Simulation summary

Compound & Symmetry & Case & Method & Remark & Result \\
\hline
RuSb & Pnma, orthorhombic & structure optimized with r2SCAN, axes chosen so that c > a > b & r2SCAN meta-GGA & - & resistivity–mean free path product for transport along a, constant-λ approximation 15.5 ×10⁻¹⁶ Ω m²; ρλ along the b axis at constant λ 9.20 ×10⁻¹⁶ Ω m²; c-axis ρ₀λ figure of merit in the constant-mean-free-path approximation 14.1 ×10⁻¹⁶ Ω m²; constant-mean-free-path ρλ (harmonic mean over the three principal axes) 12.3 ×10⁻¹⁶ Ω m² \\
c-Si & - & $\mathrm{Tl_{Si}}$, charge 0, spin 1/2, about C3v symmetry, nucleus: Si with 4 Si at 2.33 to 2.36 Å, 2.33 Å from the atom with the most spin, mean of 3 alike & PBEsol on HSE06 geometries & probably depends on the cell's size & N↑ − N↓ in the atom's Voronoi cell 0.017 electrons \\
amorphous phase of In-Ga-Zn-O with 1:2:1 cation stoichiometry & - & O atom (neighbours Ga at 1.82 Å (which has 4 O), Zn at 1.92 Å (4 O), Zn at 1.93 Å (4 O)), no defects, quench no. 2, restructured to lower energy, spectral broadening 1 eV, energy calibration based on the experimental peak position of ZnO & LAK with a full core hole on r2SCAN geometries & not checked against measurements; a learned potential made the glass & O K-edge absorption cross section at the 1st of 4 peaks 1.10 Mb; maximum cross-section σ$_{max}$ of O K-edge absorption peak 2 of 4 0.79 Mb; photoabsorption cross-section σ at the 3rd of 4 O K-edge peaks 0.45 Mb; oxygen K-edge X-ray absorption cross section at peak 4 of 4 0.49 Mb \\
the reaction RuCp2* → Ru(cyclo[CCHCHCHCH])(Cp)* + H* on Ru(10-11) & - & - & rev-vdW-DF2 & - & stretched C-H bond length in the TS geometry (bond breaking) 1.55 angstrom; absolute value of the transition-state imaginary frequency, frozen slab 872 1/cm; q$_{Bader}$(ads) at the TS -0.25 e; E$_{ZPE}$(TS) − E$_{ZPE}$(IS) -0.18 eV \\
GaN & P6$_3$mc, hexagonal & perfect a-type screw dislocation in the basal plane, Burgers vector 1/3⟨11-20⟩, line along ⟨11-20⟩, core structure: shuffle set, in the middle of a six-membered ring, dipole array with cores 16 Å apart & dielectric-dependent r2SCAN hybrid on r2SCAN geometries & not checked against measurements & total dislocation energy per unit length, core plus elastic 1.444 eV/Å \\
isolated neutral S–Sr diatomic system & - & lowest electronic state found, head-on collision, vs. center-of-mass energy & scalar-relativistic r2SCAN & not checked against measurements & distance of closest approach r$_0$ at E = 1000 eV 0.529 angstrom; distance of closest approach r$_0$ at E = 3000 eV 0.3537 angstrom \\
gas-phase ion-pair formation e⁻ + GeHMeCl → GeHMe⁺ + Cl⁻ + e⁻ & - & - & r2SCAN-D4//ωB97X-D3(BJ) & not checked against measurements & E$_{th}$ (thermochemical, 0 K) 8.03 eV \\
low-density a-InGaZnO$_4$ (ρ = 4.75 g/cm³) & - & O atom (bonded to 1 In, 1 Ga and 1 Zn; 2.93 Å from the defect) at interstitial H (charge -1; as H on metal; nearest metals Ga at 1.6 Å, Zn at 2.4 Å, Ga at 3.3 Å, Zn at 3.4 Å and Zn at 3.5 Å) & LAK on r2SCAN geometries & such values missed their lab check; a learned potential made the glass; usually not the lowest form at this charge & C_Q (e²qQ/h) of ¹⁷O 3.87 MHz \\
antipolar Pbca-ZrO$_2$ with 18.8% of the host cations replaced by erbium and 4.69% of the oxygen sites left vacant to compensate & - & relaxed lattice parameters and positions (zero stress), one Zr$_{26}$Er$_6$O$_{61}$ SQS, no configurational averaging & DFT (PBEsol) & not checked against measurements; the polar phase is strongly distorted; a more distorted form of the stress-free polar phase is lower; the antipolar phase is strongly distorted; a more distorted form of the stress-free antipolar phase is lower & ΔE relative to the polar Pca2_1 phase -7.0 meV per formula unit \\
clean W(110) & - & reaction [C6H5N]H* + HfCp2Cl2 → [C6H5N]Hf(C5H5)2Cl* + HCl (HfCp2Cl2 = dichlorobis(cyclopentadienyl)hafnium) at a full inhibitor layer of aniline (bound by aniline → C6H6N* + ½ H2; 2.0 per nm²), supercell area of 1.48 nm² & optB88-vdW//r2SCAN+rVV10 & not checked against measurements; from a constrained structure, not a true saddle & ΔE$_{TS}$ (vs. separated reactants) -0.03 eV; transition-state energy relative to the adsorbed state 1.06 eV \\
a-HfO$_2$ (6.7 OH/nm²) & - & reaction Ru(tmm)(CO)3 → Ru(tmm)(CO)2* + CO (Ru(tmm)(CO)3 = tricarbonyl(trimethylenemethane)ruthenium) at a full inhibitor layer of (dimethylamino)trimethylsilane (bound by SiMe3(NMe2) + H* → SiC3H9* + C2H7N; 2.5 per nm²), less one molecule per cell,, 1.19 nm² slab cell, gas phase at 10 Pa & transition-state theory on HSE06-D3(BJ)//r2SCAN+rVV10 & not checked against measurements; an unconfirmed saddle; one patch of a glass that a learned potential made; the top may be a constrained point on the way into the layer; with estimated vibrations & common logarithm of the net per-site reaction rate in s⁻¹ at 150 °C, competition from other reactions ignored -14.0; common logarithm of the net per-site reaction rate in s⁻¹ at 250 °C, competition from other reactions ignored -11.4; common logarithm of the net per-site reaction rate in s⁻¹ at 350 °C, competition from other reactions ignored -9.6 \\
RuAl(110) + 12.0 O/nm² (adsorbed on the bare surface) & - & removal of one surface atom as RuO4(g), cell area 1.00 nm² & r2SCAN+rVV10 & not checked against measurements; a rebuilt layer, which a real surface needn't reach; an upper bound; r2SCAN+rVV10's magnetism here may be an artefact; this coverage is unstable against its neighbours, or a lower structure was missed & removal energy of the most easily removed site found, with surface species providing any ligands 13.63 eV \\
the gas-phase dissociative electron attachment e⁻ + GeH(OH)2 → GeH(OH)⁻ + OH & - & - & ωB97M-V//ωB97X-D3(BJ) & not checked against measurements & E$_{th}$ (thermochemical, 0 K) 2.16 eV \\
TiSi$_2$(1 1 1) surface & Fddd, orthorhombic & structure type C54, axis order: b < a < c, slab: 18.6 Å, surface cell: 1×1, relaxed, layer spacing at cleavage plane: 0.28 Å, termination: Si on each face, site: Si, depth below topmost atom: 0.64 Å & r2SCAN meta-GGA & - & atomic displacement along the outward surface normal from the bulk-truncated position -0.03 angstrom; displacement parallel to the surface from the ideal bulk site 0.13 angstrom; QTAIM atomic charge -0.75 e; nearest-neighbor Si-Si distance 2.394 angstrom \\
AlN(10$\bar{1}$0)-supported Mn_4 cluster (bare support) & - & lowest total energy among the structures sampled, no cluster-surface reaction & r2SCAN+rVV10 & this method missed its lab check; its magnetic state differs between methods; the flat form isn't level & per-atom dissociation energy of the supported cluster into isolated adatoms 0.34 eV; energy to remove one atom from the cluster as an isolated adatom 0.81 eV; cluster binding energy per atom with respect to atoms in vacuum (> 0 if bound) 2.60 eV; binding energy relative to separate adsorbed clusters of 2 and 2 atoms (positive if bound) 0.29 eV \\
SbOBr + O⁺ + 2e⁻ channel in the electron ionization of gas-phase SbO$_2$Br & - & - & r2SCAN-D4//ωB97X-D3(BJ) & not checked against measurements & E$_{th}$ (thermochemical, 0 K) 16.07 eV \\
solid Al2(NEt2)2H4 & - & molecular solid, P21/c, 2 f.u. per primitive cell & PBE0-D4//rev-vdW-DF2 & the same calculation in rev-vdW-DF2 missed its lab check on differences between like compounds; melting and decomposition are ignored; this method overstates metal-organics' vapor pressures, on average over tenfold; a very soft mode may overstate the entropy and pressure & log10 of the vapor pressure in Pa at 25 °C 1.5; log10 of the vapor pressure in Pa at 50 °C 2.6; log10 of the vapor pressure in Pa at 100 °C 4.3; log10 of the vapor pressure in Pa at 150 °C 5.6; temperature at which the vapour pressure of the solid reaches 1 Torr 312 K \\
gas-phase dissociative ionization e⁻ + 4-NCC6H4NH2 → C7H4N (SMILES N#Cc1cc[c]cc1) + NH2⁺ + 2 e⁻ & - & parent molecule: 4-aminobenzonitrile & r2SCAN-D4//ωB97X-D3(BJ) & - & E$_{th}$ (thermochemical, 0 K) 15.39 eV \\
gas-phase dissociative ionization e⁻ + MoCp(NH2)2 → Mo(NH2)2⁺ + Cp + 2 e⁻ & - & - & r2SCAN-D4//ωB97X-D3(BJ) & not checked against measurements; a ground state's spin is unsure & E$_{th}$ (thermochemical, 0 K) 10.03 eV \\
interstitial H at the metastable form of the coincidence interface of Si-terminated NiSi2(111) with N-terminated TiN(111) & - & 1 solute per 0.88 nm², 7:12 surface unit cell match, twist angle 10.9°, TiN strain -2.8% and -2.8% & DFT (PBEsol) & the same calculation in r2SCAN missed its lab check; an idealized interface, with no sites tried inside the TiN; the clean interface may be only metastable; the conductor would break within itself first; the fracture surfaces are metastable & ΔW$_{sep}$ per solute atom (Rice-Wang), solute on the NiSi$_2$ fracture surface, negative for embrittlement -0.28 eV \\
amorphous In-Zn mixed oxide with a molar In-to-Zn ratio of 1:2 & - & In atom (neighbours O at 2.07, 2.08, 2.13 and 2.23 Å; nearest metal In at 2.86 Å; 4.76 Å from the defect) at an O vacancy (charge +1; the missing O was bonded to 2 In and 2 Zn; nearest metals Zn at 2.1 Å, Zn at 2.2 Å, In at 2.3 Å, In at 2.6 Å and Zn at 3.3 Å) & LAK on r2SCAN geometries & a learned potential made the glass; it may ionize in a larger cell; this form is never the stable one in HSE06 & s-orbital spin population in the atom's PAW sphere 0.059 electrons; n$_p$↑ − n$_p$↓ within the atomic PAW sphere 0.055 electrons; d component of the site-projected spin magnetisation (PAW sphere) 0.011 electrons \\
SiO2 on diamond(111) & - & mean line of the regular O atoms inside the amorphous SiO2 in a stack & r2SCAN ΔSCF on HSE06 geometries & one small model of the interface & core-level O 1s binding energy (from the valence band maximum of diamond, calibrated to one measured line) 532.63 eV \\
AlHBr* dissociation to AlH* + Br* at the (110) surface of molybdenum & - & - & harmonic transition-state theory on RPBE//rev-vdW-DF2 & a bond is so stretched that an adsorbate may be little more than its pieces; no saddle, as the path falls straight to the products & log10 of the forward rate constant in s⁻¹ at 200 °C 11.8; log10 of the forward rate constant in s⁻¹ at 300 °C 12.0; log10 of the forward rate constant in s⁻¹ at 400 °C 12.1 \\
Al–O bond cleavage in AlF$_2$(H$_2$O)-OAl(OH)$_2$(H$_2$O) (a cluster model of Al$_2$O$_3$) by HF$_2$⁻ in aqueous solution & - & 1 M etchant, 3 more waters treated explicitly, bond from the metal to the incoming group forms first & LC-ωPBE-D3(BJ)/SMD//B3LYP-D4 & this method missed its lab check; includes the metal's uptake of water; the metal may hold too few waters; forms with a further bridge, which can be much lower, were left out & Gibbs free energy of association of the separated reactants into the reactant complex at 25 °C -8.9 kJ mol⁻¹; activation free energy from the separated reactants to the first transition state (Al–F bond formation) at 25 °C 6.0 kJ mol⁻¹; relative free energy ΔG of IM1 at 25 °C (bond still intact, new ligand other than water at the metal centre, separated reactants taken as zero) -48.1 kJ mol⁻¹; relative Gibbs energy of TS2 (Al-F formation and H transfer, 25 °C, separated reactants = 0) -21.1 kJ mol⁻¹; Gibbs energy of the 2nd intermediate with respect to the infinitely separated reactants at 25 °C (bond retained, new group other than water coordinated to the metal) -58.2 kJ mol⁻¹; Gibbs free energy change from the isolated reactants to transition state 3 (aluminum–oxygen bond scission) at 25 °C -27.3 kJ mol⁻¹ \\
wurtzite ZnO & - & (0001) film at -2% biaxial strain, single domain & r2SCAN+rVV10 & not checked against measurements; may be wrong, to judge by measurements & substrate-clamped piezoelectric constant d$_{33}$,f in the out-of-plane direction 4.12 pm/V \\
hydroxylated anatase TiO2(001), with 4.7 terminal OH per nm², after replacing 0.8 OH per nm² by Cl & - & reaction OH(surface) + HCl(g) → Cl(surface) + H2O(g), 1.28 nm² cell & RPBE//r2SCAN+rVV10 & not checked against measurements; a rebuilt layer, which a real surface needn't reach & mean energy of reaction for building up this coverage from zero -0.15 eV \\
amorphous Ga-Zn mixed oxide with a molar Ga-to-Zn ratio of 1:5 & - & Zn atom (bonded to 4 O; 3.77 Å from the defect) (the higher in shift of 2 such) at an O vacancy (charge 0; the missing O was bonded to 4 Zn; nearest metals Zn at 1.6 Å, Zn at 1.7 Å, Zn at 1.7 Å, Zn at 1.9 Å and Zn at 3.7 Å) & r2SCAN meta-GGA & not checked against measurements; a learned potential made the glass; with the core hole its sign may differ & initial-state chemical shift of the Zn 1s binding energy from its mean in the defect-free film 0.28 eV; initial-state ΔBE(Zn 1s) vs. the same atom without the defect -0.01 eV \\
O site occupied by Cl in a stack of amorphous HfO$_2$ between two Ti$_3$AlC(001) contacts & - & N = 7.2×10¹³ cm⁻², 1.9 Å from the electrode's outermost plane at interface 1, site with 1 Al and 2 Hf bonds & HSE06 hybrid DFT & one site in one model; includes a wider rearrangement of the stack; run without spin; not checked against measurements & defect formation energy for electrons exchanged with the electrode Fermi level, with respect to Cl$_2$ and O$_2$ molecules 4.16 eV \\
polar orthorhombic ZrO$_2$ (space group Pca2_1) with 12.5% of the cations replaced by Sc and 12.5% by Nb & - & unstressed, one Zr$_{24}$Sc$_4$Nb$_4$O$_{64}$ special quasi-random structure, single-domain, long axis labelled 1, positive 3 along the polarization relative to the fluorite parent phase & DFT (PBEsol) & not checked against measurements & elastic constant C$_{44}$ 78 GPa; elastic constant C$_{55}$ 79 GPa; elastic constant C$_{66}$ 116 GPa \\
HfZrO$_4$ & Cmmm, orthorhombic & $\mathrm{C_{O}}$, site 4g, first coordination shell of 1 Hf and 2 Zr, d$_{avg}$ = 2.10 Å & r2SCAN with HSE06 band edges & such peaks were too low in GaN & E$_{em}$ (radiative e⁻ capture, initial charge 0) 1.76 eV \\
bare TiN(100) & - & WF6 adsorbed on a full inhibitor layer of butanethiol (bound by BuSH → C4H9S* + ½ H2; 5.6 per nm²), less one molecule per cell,, 1.78 nm² cell, gas at 10 Pa & transition-state theory on r2SCAN+rVV10 & not checked against measurements; it binds more strongly between the inhibitors; the reference layer relaxed to a lower form; with estimated vibrations & log10 of the fractional coverage of physisorbed or chemisorbed intact molecules in equilibrium with the gas at 400 °C, not counting reactions -7.9 \\
cubic rocksalt (B1) AlN with 12.5% boron substitution on the cation sublattice & - & relaxed lattice parameters and positions (zero stress), one Al$_{42}$B$_6$N$_{48}$ SQS, no configurational averaging & HSE06 on r2SCAN+rVV10 geometries & not checked against measurements & valence band edge relative to the wurtzite VBM, with levels aligned at the anions 0.77 eV; LUMO level relative to the wurtzite phase's LUMO, aligned at the anions -0.37 eV \\